Calculated properties

BaMgIrGa2 in P4/mmm by r2SCAN meta-GGA => net spin moment (with spin-orbit coupling) 0.58 μB per formula unit
Y2AuAl3 in Cm, No. 8 by r2SCAN meta-GGA => net spin moment (with spin-orbit coupling) 0.42 μB per formula unit